Calculations on the earliest intermediate in the water-mediated cleavage of the Si-O bond joining SiF3 to OSiH3 (a SiO2 cluster model) in water (4 further explicit waters, in pure water, associative path; at this point: adduct) with ωB97M-V/SMD//B3LYP-D4 yield a WBI of the Si–O bond to the leaving group of 0.68, a net atomic charge of the silicon centre from intrinsic atomic orbitals of 2.02 e and a charge of the departing O atom in the intrinsic atomic orbital basis of -1.02 e.

With r2SCAN+rVV10, we obtain for vacancy-compensated Ge-doped rocksalt ZnO (Ge on 4.17% and vacancies on 4.17% of all cation sites) (unstressed, disorder represented by a single Zn44Ge2O48 quasirandom cell) (remark: not checked against measurements) a cell length a of 4.248 angstrom.

With harmonic transition-state theory on optB88-vdW//rev-vdW-DF2, we obtain for Cl elimination from SiClOC(CH3)(CHC(CH3)(O))* on Sc/Si-terminated ScSi(010), lattice axes ordered c < a < b, yielding SiOC(CH3)(CHC(CH3)(O))* + Cl* (remark: the same calculation in rev-vdW-DF2 missed its lab check on barriers) a log10 of the rate constant of the forward reaction in s⁻¹ at 200 °C of 12.8, a log10 of the rate constant of the forward reaction in s⁻¹ at 300 °C of 12.8, a log10 of the rate constant of the forward reaction in s⁻¹ at 400 °C of 12.8 and a base-10 logarithm of the per-site reverse rate constant in s⁻¹ at 300 °C and unit coverages of 4.9.

With RPBE at r2SCAN's lattice, we obtain for the O_As defect in cubic GaAs (charge +1, C3v symmetry, local vibrational mode: the 2nd highest of 2) (remark: may lie within the host's longitudinal optical band) an ω_harm (64-site cell, 1 k-point) of 286 1/cm.

Calculations on the C-decorated Σ5 (210)[001] symmetric tilt grain boundary in bcc W (interstitial impurity, 1.11 impurity atoms per nm²) with PBEsol with spin–orbit coupling + Landauer transport (remark: the same calculation in r2SCAN missed its lab check on pure metals' clean boundaries; may not be converged) yield a RA_doped − RA_clean of 0.090 fΩ m², a resistance–area product (RA) of 1.68 fΩ m², a mean reflection coefficient for electrons of 57.1 % and a G/A (Landauer) of 0.3392 ×10¹⁵ S/m².

Calculations on a free-standing (211) film of 5 cation layers cut from antipolar orthorhombic (Pbca) Hf0.5Zr0.5O2 (indexed on a 10.0 × 5.2 × 5.1 Å cell, Hf and Zr in alternate planes, with 4 H2O taken up on each face per 90 Å² cell) with LDA on r2SCAN+rVV10 geometries (remark: not checked against measurements; sensitive to the arrangement of H) yield an absolute difference in E_vac between the top and bottom surfaces of 0.40 eV.

Calculations on an In atom (with a share of the trapped electrons; neighbours O at 2.20, 2.25, 2.26, 2.27 and 2.38 Å; nearest metal Zn at 2.72 Å; 2.13 Å from the defect) at an O vacancy with one H 3.5 Å away (charge -1; as H on metal; the missing O was bonded to 1 In and 3 Zn; the metals nearest to the vacant site are Zn at 1.5 Å, Zn at 2.0 Å, Zn at 2.1 Å, In at 2.1 Å and In at 3.5 Å) in non-crystalline In-Zn oxide of metal composition In:Zn = 1:3 with r²SCAN (remark: a learned potential made the glass; it may ionize in a larger cell; metals trap two of the electrons, and in HSE06 such forms are almost never as stable as charge +1) yield an excess s-electron population in the atomic sphere over that of the same atom in the absence of the defect of 0.08.

Calculations on the band of the O-H stretch of hydrogen-bonded OH bonded to Si (one mode per cell) at the reacting site after the step O-H* + Ir(EtCp)(cod) → O-Ir(cod)* + EtCpH (cod = 1,5-cyclooctadiene) on α-cristobalite SiO2(101) with a single-silanol density of 4.9 nm⁻² (in-plane cell area of 1.6 nm²) with r2SCAN+rVV10 (remark: such values missed their lab check in r2SCAN+rVV10; the product may have lower forms; rough for a hydrogen-bonded group) yield an anharmonic wavenumber ν̃_anh (Morse approximation) of 3298 1/cm.

With TASK, we obtain for Ga on Si's site near the interface of SiO2 on Si(001) (model 3) (a-SiO2 side, 1.6 Å from interface 2, site with 4 O nearest neighbors) (remark: one site in one model; shallow levels aren't counted) a stable defect charge state q from VBM to CBM of Si of -1 e.

Calculations on the Mo_Ta defect in Ta5N6 (space group P63/mcm, no. 193) (most stable of the symmetry-inequivalent sites) with r²SCAN (remark: not checked against measurements; the ideal crystal is unstable in this method) yield a dissolution energy of Mo with elemental bulk Mo and Ta as reference states of 1.17 eV.

Calculations on a lone Au ad-atom directly on MgO(100), with no layer in between with rev-vdW-DF2 (remark: the same calculation in r2SCAN+rVV10 missed its lab check on metal adatoms) yield an adatom binding energy relative to the free atom (negative = bound) of -1.077 eV.

With r2SCAN+rVV10//rev-vdW-DF2, we obtain for CH3CH2O on Rh(111) in the presence of preadsorbed Cp (1.9 × 10¹⁴ cm⁻²) (in-plane cell area 1.57 nm²) (remark: the same calculation in rev-vdW-DF2 missed its lab check on clean surfaces; the slab's lower magnetic state isn't used) a formation energy relative to CH4(g), H2O(g) and H2(g) of 1.38 eV.

With GGA-PBEsol, we obtain for B substituted for Si at the coincidence interface of tetragonal MoSi2(110) and the TiN(001) surface (1.06 nm² of interface per solute atom, surface cell ratio 6:12, relative rotation 1.7°, residual TiN strain 2.7% / -3.8%) (remark: the same calculation in r2SCAN missed its lab check; an idealized interface, with no sites tried inside the TiN) a change in Griffith work of interfacial separation per solute atom (Rice-Wang, negative if embrittling), solute on the MoSi2 fracture surface of 0.75 eV.

Calculations on the reaction Al(dmap)Cl2* → Al(dmap)Cl* + Cl* on Al-terminated NiAl(100) (dmap: 1-dimethylamino-2-propoxide) with harmonic transition-state theory on RPBE//rev-vdW-DF2 yield a log10 of the rate constant of the forward reaction in s⁻¹ at 200 °C of 12.0, a log10 of the rate constant of the forward reaction in s⁻¹ at 300 °C of 12.1, a log10 of the rate constant of the forward reaction in s⁻¹ at 400 °C of 12.2, a base-10 logarithm of the per-site reverse rate constant in s⁻¹ at 300 °C and unit coverages of 9.3 and a log10 of the fraction of gas-phase collisions with the surface that lead to reaction at 300 °C of 0.0.

Calculations on an O atom (bonded to 2 Ga and 1 Zn; to 2 Ga and 2 Zn without the defect; 3.32 Å from the defect) at interstitial H (charge -1; as H on metal; nearest metals Zn at 1.7 Å, Zn at 1.7 Å, Ga at 3.1 Å, Ga at 3.2 Å and Ga at 3.4 Å) in non-crystalline Ga-Zn oxide of metal composition Ga:Zn = 1:1 with r²SCAN (remark: not checked against measurements; a learned potential made the glass; usually not the lowest form at this charge; without the cell's charged background, about 0.2 eV higher per unit of positive charge; with the core hole its sign may differ) yield an O 1s binding energy shift in the initial-state approximation, relative to the O mean in the pristine film of -0.52 eV and a change in the atom's initial-state O 1s binding energy on introducing the defect of -0.14 eV.

Calculations on a C_Si-Hf_Si pair in β-Si3N4 (spin state with total moment 1 μB for defect charge -1 and 0 μB for defect charge -2) with HISS (remark: it has rearranged away from the named sites; such values missed their lab check) yield a relaxation energy in charge state -1, from the equilibrium geometry of charge state -2 of 3.36 eV and a relaxation energy in charge state -2, from the equilibrium geometry of charge state -1 of 1.85 eV.

Calculations on an O atom (neighbours Ga at 1.82 Å (which has 4 O), In at 2.11 Å (5 O), In at 2.35 Å (5 O); 2.78 Å from the defect) at interstitial H (charge -1; as H on metal; nearest metals Ga at 1.6 Å, Ga at 2.1 Å, In at 3.1 Å, Ga at 3.3 Å and Ga at 3.4 Å) in a-InGaZnO (In:Ga:Zn = 1:4:1) with LAK ΔSCF on r2SCAN geometries (remark: not checked against measurements; a learned potential made the glass; usually not the lowest form at this charge; includes a lasting rearrangement of the glass; without the cell's charged background, about 0.2 eV higher per unit of positive charge) yield a core-electron binding energy shift ΔCEBE of O 1s from the O mean in the defect-free film of -0.50 eV.

With rev-vdW-DF2, we obtain for the reaction AlH3(N(CH3)3)* → AlH2(N(CH3)3)* + H* on Ru(0001) precovered with 3.1 Me-amd per nm² (1.59 nm² cell, Me-amd: N,N'-dimethylacetamidinate) (remark: this method missed its lab check on clean surfaces' barriers; the clean surface's cell may differ in width) a transition-state destabilization relative to the clean surface, both energies referenced to the gas (positive = less stable) of 1.98 eV.

Calculations on a Zn atom (bonded to 4 O; 2.69 Å from the defect) at interstitial H (charge +1; as a hydroxyl; nearest metals Zn at 2.4 Å, Zn at 2.5 Å, Zn at 2.6 Å, Zn at 2.7 Å and In at 2.7 Å) in amorphous In-Zn oxide (In:Zn = 1:2) with HSE06 on r2SCAN geometries (remark: such values missed their lab check; a learned potential made the glass) yield a C_Q(⁶⁷Zn) of 21.0 MHz.

With r2SCAN+rVV10, we obtain for a freestanding (011)-oriented ZrO2 thin film 12 cation layers thick, cut from the ferroelectric orthorhombic Pca2_1 phase (polar axis along c, 3 H2O adsorbed on each surface and 1 H⁺ transferred from the positive to the negative surface per 38 Å² cell) (remark: not checked against measurements) an average cation–OH bond length for 3-fold coordinated OH on the positive polar surface of 2.28 angstrom and a mean Bader charge on OH bonded to 3 cations at the positive polar face of -0.70 e.

Calculations on P-doped SnO2 (P42/mnm, 2.08% of Sn sites substituted, 5.7×10²⁰ cm⁻³) (periodic dopants in charge state q = 0, undoped lattice parameters from r2SCAN, w/o SOC) with LAK on r2SCAN geometries (remark: the same calculation in HSE06 missed its lab check) yield a shift of the absorption onset to higher energy on filling the rigid bands of the undoped host with as many electrons of 0.990 eV, a rigid-band electron optical effective mass of the undoped host at equal carrier density of 0.350 m_0 and a bare plasma energy for the same number of electrons in the rigid bands of the undoped host of 1.50 eV.

With r2SCAN+rVV10 on rev-vdW-DF2 geometries, we obtain for an ordered monolayer of the alkyne C10H18 (R-C≡CH → RCC* + ½ H2, R = octyl) on bare Pt(111) (3.75 molecules per nm², 1 per cell) (remark: this kind of calculation missed its lab check; such changes were mostly too negative) a work function shift ΔΦ on coating of -2.37 eV.

With HISS, we obtain for a N_Si-Ni_i pair in Si-I (spin-polarized, total moment 0 μB at charge state +1 and 1 μB at charge state 0, not the lowest-energy structure but a metastable one at charge state 0) (remark: a lower electronic state was found; other motions may carry the capture; such barriers missed their lab check, and real ones can be far lower) an electron capture barrier from Marcus theory (initial charge state +1) of 0.18 eV.

With r2SCAN on r2SCAN+rVV10 geometries, we obtain for a free-standing (001) film of 6 cation layers cut from polar orthorhombic (Pca21) HfO2 (polar axis c, 1×2 cell, with 2 × (OH⁻ added on the positive face and H⁺ added on the negative face), doped with 1 Mg for Hf and 1 O vacancy per 52 Å² cell, dopants in the outermost cation layer at the polarization's negative face) (remark: the same calculation in r2SCAN+rVV10 missed its lab check; the doped film is only metastable with the dopants in the middle; includes a lasting rearrangement of the host with the dopants in the middle; includes a rearrangement of a face with the dopants in the middle) a segregation energy from the film center, negative if favorable of -0.566 eV per Mg.

With HISS, we obtain for an interstitial N2 molecule in a-GaZnO with Ga:Zn = 5:1 (E_F at the CBM, relative to N2 gas) (remark: a learned potential made the glass; not checked against measurements; without dispersion) a s.d. of the q = 0 defect formation energy (DFE) among sites next to voids of 0.34 eV.

Calculations on polar orthorhombic (Pca21) HfO2 with Sc on 3.12% of the cation sites and P on 3.12% of the cation sites (stress-free, one quasi-random Hf30ScPO64 cell, lowest unconstrained path found for polarization reversal in 32 formula units) with GGA-PBEsol (remark: not checked against measurements) yield a ΔE_sw (switching barrier) of 40.7 meV per formula unit.

With r2SCAN+rVV10, we obtain for a pseudomorphically strained Ag thin film on an adsorbate-free cubic TaN(100) substrate (remark: this method missed its lab check on wetting; includes a change of the substrate itself; a soft, vacancy-free slab, unlike the real crystal) a ΔE per atom for adding monolayer 3 from unstrained bulk metal of -0.05 eV.

With DD-PBE0 on HSE06 geometries, we obtain for a Be_Al-Ti_Al pair in wurtzite AlN (space group P63mc, no. 186) (charge +1, spin 1/2, about Cs symmetry, nucleus: N with 4 Al at 1.89 to 1.90 Å, 2.89 Å from the atom with the most spin, mean of 2 alike) an isotropic part of the nitrogen-14 hyperfine tensor of 3.43 MHz, an axial part b of the ¹⁴N hyperfine interaction (A∥ = a_iso + 2b) of 2.49 MHz, a ¹⁴N NQCC of 0.20 MHz and an integrated spin magnetization in the atom's Voronoi volume of 0.043 electrons.

Calculations on gaseous TaCl5(NMe3) (name: pentachloro(trimethylamine)tantalum) with binary-encounter-Bethe (BEB) theory on G0W0 levels//ωB97X-D3(BJ) (remark: not checked against measurements) yield a Maxwellian electron-impact ionization rate coefficient at T_e = 2 eV of 6.3e-16 m³/s, a Maxwellian electron-impact ionization rate coefficient at T_e = 3 eV of 6e-15 m³/s, a Maxwellian electron-impact ionization rate coefficient at T_e = 5 eV of 4.3e-14 m³/s and a Maxwellian electron-impact ionization rate coefficient at T_e = 10 eV of 2.3e-13 m³/s.

Calculations on cyclo[CCCHCHCH]* to CHCHCHCC* over Al-terminated Ni2Al3(10-11) with r2SCAN+rVV10//rev-vdW-DF2 (remark: the same calculation in rev-vdW-DF2 missed its lab check) yield an E_TS − E_IS, with the adsorbed reactant as initial state of 2.16 eV.

Calculations on Zn_2 on ML 1T-SnS2 (adsorption only, no surface reaction) with GGA-PBEsol (remark: the same calculation in r2SCAN+rVV10 missed its lab check; the flat form isn't level) yield an energy of the heaped or upright form relative to the flat-lying form of -0.22 eV.

Calculations on the Mo_Al defect in rhombohedral perovskite LaAlO3 with HSE yield a FWHM at 300 K of the luminescence from electron capture by a centre of charge +2 of 0.73 eV.